First-principles data

According to r2SCAN, orthorhombic SnBrF (001) in Pnma has a surface energy of 0.06 J/m2.
According to r²SCAN+U, hexagonal MoO₃ in P6₃/m has a magnetic moment of 0.00 μB/atom.
According to r2SCAN, PtO2 in Pbcn has a calculated least direct gap of 0.71 eV.
According to r2SCAN, rhombohedral Na₂Zn₉Al₈ in R3̄m has a ratio of the second-greatest to the greatest of the three principal plasma energies of 0.79, a share of sunlight that a flat surface absorbs of 21 %, a transmittance of daylight through a film 10 nm thick of 10 %, a plasmonic quality −ε1/ε2 at 633 nm of 0.93, a reflectance at 633 nm of 80 % and a contrast of the reflectance between polarisations at 633 nm of 5 points.
According to PBE0, rhombohedral Cu₃Fe₄AuO₈ in R3̄m has a volume of 11.7 Å³/atom.
According to HSE06, orthorhombic Cs₂RbCdGaTe₄ in P2₁2₁2₁ has a calculated least direct gap of 2.67 eV, a density of 4.49 g/cm³ and an energy above competing phases of 0 meV/atom.
According to r2SCAN, orthorhombic NaBaBr₃ in Pnma has a volume of 30.8 Å³/atom.
At the r2SCAN level, hexagonal CaPt₅ in P6/mmm shows a bulk modulus of 186 GPa.
According to r2SCAN, rhombohedral Fe₃Co₃Ni₂ in R3̄m has a largest atomic moment of 3.08 μB, a magnetisation of 2.07 T, a size of the spin polarisation at Fermi level of 60 % and a lead of parallel spins over the best other order of 164 meV per magnetic atom.
At the r2SCAN level, monoclinic Cs₂InAlSe₄ in C2/c shows a magnetic moment of 0.00 μB/atom.
According to r²SCAN+rVV10, tetragonal MgGeN₂ (112) in P4̄m2 has a surface energy of 1.95 J/m2.
At the HSEsol level, rhombohedral LaAc₃Si₃ in R3c shows a formation energy of -0.66 eV/atom.